We ran DFT (r2SCAN) on Fe10Pd17Al3 [C2] and found that its density is 9.66 g/cm3, its E_hull (compound itself excluded from the hull) is 62 meV per atom, its energy of cohesion is 4.52 eV/atom and its N(E_F) is 0.55 per eV per atom.
We ran DFT (r2SCAN) on V2MnCo2Si [I4_1/amd] and found that its density is 6.91 g/cm3, its E_hull (compound itself excluded from the hull) is 118 meV per atom, its energy of cohesion is 4.74 eV/atom and its N(E_F) is 0.72 per eV per atom.
When BaNb3O6 [P6_322] is calculated with DFT (r2SCAN), the density is 5.66 g/cm3, the E_hull (compound itself excluded from the hull) is 24 meV per atom, the energy of cohesion is 6.70 eV/atom and the N(E_F) is 0.21 per eV per atom.
When InGaI3 [P2_1/m] is calculated with r²SCAN+rVV10, the density is 4.88 g/cm3 and the energy of cohesion is 2.48 eV/atom.
When BiVO4 [P2_13] is calculated with DFT (r2SCAN), the density is 6.26 g/cm3 and the energy of cohesion is 5.16 eV/atom. Experiment gives BiVO4 (pucherite, Pbcn) a density of 6.57 g/cm³.
We ran DFT (PBEsol) on Pd6Se [P4/mmm] and found that its density is 10.99 g/cm3, its E_hull (compound itself excluded from the hull) is 25 meV per atom and its N(E_F) is 0.60 per eV per atom.
We ran DFT (r2SCAN) on TiGeO4 [P2/c] and found that its density is 5.27 g/cm3, its E_hull (compound itself excluded from the hull) is 30 meV per atom and its energy of cohesion is 5.86 eV/atom.
We ran DFT (r2SCAN) on CdS [Cmmm] and found that its density is 5.34 g/cm3, its E_hull (compound itself excluded from the hull) is 134 meV per atom and its energy of cohesion is 2.69 eV/atom. In the lab, CdS (P63mc) shows a density of 4.87 g/cm³. In the lab, CdS (phase not stated) shows a cohesive energy of 132 kcal/mol (four-coordinate structure).
When Yb5Te4S [R-3m] is calculated with r²SCAN+rVV10, the density is 8.29 g/cm3, the E_hull (compound itself excluded from the hull) is 37 meV per atom and the energy of cohesion is 4.37 eV/atom.
We ran r²SCAN+rVV10 on MgGe2Si6Se2 [P-3m1] and found that its density is 3.50 g/cm3, its E_hull (compound itself excluded from the hull) is 25 meV per atom and its energy of cohesion is 4.34 eV/atom.
When Si2ON2 [Imm2] is calculated with DFT (r2SCAN), the density is 2.78 g/cm3, the E_hull (compound itself excluded from the hull) is 35 meV per atom and the energy of cohesion is 6.15 eV/atom. When Si2ON2 (orthorhombic, Cmc21) is measured, the density is 2.81 g/cm³ (theoretical density).
When BaLa2W6Si6C3 [P4/mmm] is calculated with DFT (r2SCAN), the density is 9.46 g/cm3, the E_hull (compound itself excluded from the hull) is 53 meV per atom, the energy of cohesion is 6.36 eV/atom and the N(E_F) is 0.35 per eV per atom.
When Ga2MoO6 [P4_2/mnm] is calculated with r²SCAN+rVV10, the density is 5.97 g/cm3, the E_hull (compound itself excluded from the hull) is 53 meV per atom and the energy of cohesion is 5.31 eV/atom.
We ran DFT (r2SCAN) on Zr9GeTe15 [P3m1] and found that its density is 6.06 g/cm3, its E_hull (compound itself excluded from the hull) is 76 meV per atom, its energy of cohesion is 4.55 eV/atom and its N(E_F) is 0.28 per eV per atom.
We ran DFT (r2SCAN) on ZrNi4Cd [F-43m] and found that its density is 9.13 g/cm3, its E_hull (compound itself excluded from the hull) is -36 meV per atom, its energy of cohesion is 4.57 eV/atom and its N(E_F) is 0.59 per eV per atom.
When Ni26Bi15S16 [P1] is calculated with r²SCAN+rVV10, the density is 8.55 g/cm3, the energy of cohesion is 4.07 eV/atom and the N(E_F) is 0.33 per eV per atom.
When Hg2GeSiP4 [I-4] is calculated with r²SCAN+rVV10, the density is 4.84 g/cm3, the E_hull (compound itself excluded from the hull) is 127 meV per atom and the energy of cohesion is 3.01 eV/atom.
We ran DFT (r2SCAN) on YAlC [Cmcm] and found that its density is 4.32 g/cm3, its E_hull (compound itself excluded from the hull) is 5 meV per atom, its energy of cohesion is 5.62 eV/atom and its N(E_F) is 0.12 per eV per atom.
We ran DFT (r2SCAN) on CsMgVO4 [Pnma] and found that its density is 3.39 g/cm3, its E_hull (compound itself excluded from the hull) is -10 meV per atom and its energy of cohesion is 5.33 eV/atom.
We ran r²SCAN+rVV10 on Cd3ZnTe4 [I-42m] and found that its density is 5.73 g/cm3, its E_hull (compound itself excluded from the hull) is 4 meV per atom and its energy of cohesion is 2.46 eV/atom.
When ThAl4C4 [P-3m1] is calculated with DFT (r2SCAN), the density is 5.44 g/cm3, the E_hull (compound itself excluded from the hull) is 83 meV per atom and the energy of cohesion is 5.90 eV/atom.
We ran DFT (r2SCAN) on Ba4Nb12O19 [I4/mmm] and found that its density is 6.85 g/cm3, its E_hull (compound itself excluded from the hull) is 28 meV per atom, its energy of cohesion is 6.66 eV/atom and its N(E_F) is 0.20 per eV per atom.
We ran r²SCAN+rVV10 on TlMg3In5Te12 [C2] and found that its density is 5.34 g/cm3, its E_hull (compound itself excluded from the hull) is 32 meV per atom and its energy of cohesion is 3.00 eV/atom.
When Na3GaSiO5 [Pna2_1] is calculated with DFT (r2SCAN), the density is 3.17 g/cm3, the E_hull (compound itself excluded from the hull) is 3 meV per atom and the energy of cohesion is 4.85 eV/atom.
We ran DFT (r2SCAN) on Fe2Sc3Ga2O10 [R-3m] and found that its density is 4.78 g/cm3, its E_hull (compound itself excluded from the hull) is 34 meV per atom and its energy of cohesion is 5.97 eV/atom.
We ran r²SCAN+rVV10 on GeSi4H2Br [C2/m] and found that its density is 2.71 g/cm3 and its energy of cohesion is 3.77 eV/atom.
We ran DFT (r2SCAN) on SrNb2O6 [Amm2] and found that its density is 4.93 g/cm3, its E_hull (compound itself excluded from the hull) is 40 meV per atom and its energy of cohesion is 6.61 eV/atom. Experimentally, SrNb2O6 (monoclinic, P21/c) has a density of 5.11 g/cm³ (298 K).
When hexagonal InGaO3 is calculated with DFT (r2SCAN), the density is 6.71 g/cm3, the E_hull (compound itself excluded from the hull) is -2 meV per atom and the energy of cohesion is 4.72 eV/atom.
When MgIn2GeN4 [I-42m] is calculated with DFT (r2SCAN), the density is 5.84 g/cm3, the E_hull (compound itself excluded from the hull) is 40 meV per atom and the energy of cohesion is 4.07 eV/atom.
We ran r²SCAN+rVV10 on Y2CTe [P6_3/mmc] and found that its density is 5.93 g/cm3, its energy of cohesion is 5.84 eV/atom and its N(E_F) is 0.095 per eV per atom.
We ran r²SCAN+rVV10 on Hg2(S3)(SO4) [P-1] and found that its density is 5.49 g/cm3, its E_hull (compound itself excluded from the hull) is 63 meV per atom and its energy of cohesion is 3.23 eV/atom.
We ran DFT (r2SCAN) on pyrochlore In2Ge2O7 and found that its density is 7.00 g/cm3, its E_hull (compound itself excluded from the hull) is -8 meV per atom and its energy of cohesion is 4.79 eV/atom.